According to DFT-r2SCAN, the (230) facet of Mg$_{2}$InPN$_{4}$ [Pmn2$_{1}$] (terminated by MgIn (out of Mg$_{4}$In$_{2}$P$_{2}$N$_{4}$) over N, N, Mg$_{3}$InP$_{2}$N$_{4}$ (out of Mg$_{4}$In$_{2}$P$_{2}$N$_{4}$) and N, from the bulk band edges) has an electron affinity of 2.11 eV. At the DFT-r2SCAN level, the (001) facet of RbGd$_{2}$CuS$_{4}$ [Cmcm] (terminated by RbCuS over S, from the bulk band edges) shows an electron affinity of 2.81 eV. According to DFT-HSE06, the (001) facet of alumotantite (aluminum tantalate) (terminated by 2 O over AlTa, from the bulk band edges) has an electron affinity of 3.93 eV. According to DFT-HSE06, the (100) facet of LaCuW$_{2}$O$_{8}$ [P$\bar{1}$] (terminated by O over O and LaO, from the bulk band edges) has an electron affinity of 2.88 eV. At the DFT-r2SCAN level, the (101) facet of Ti$_{2}$Fe$_{2}$RhIrAl$_{2}$ [P$\bar{4}$m2] (terminated by 2 Ti over RhIr, from the bulk band edges) shows an electron affinity of 2.83 eV. Experimentally, In2O3 (Ia-3) has an electron affinity of 4.45 eV. At the DFT-HSE06 level, the (010) facet of Rh2O3(III)-type indium oxide (terminated by O over O and O, from the bulk band edges) shows an electron affinity of 5.37 eV. At the r²SCAN+rVV10 level, the (10$\bar{1}$0) facet of Cs$_{3}$Nb$_{2}$Br$_{9}$ [P6$_{3}$/mmc] (terminated by Br over a half-occupied layer of Cs and 4 Br, from the bulk band edges) shows an electron affinity of 3.66 eV. According to DFT-HSE06, the (10-11) surface of Mg3BiSb [P3m1] (ending in Mg over Sb, from the bulk band edges) has an electron affinity of 3.27 eV.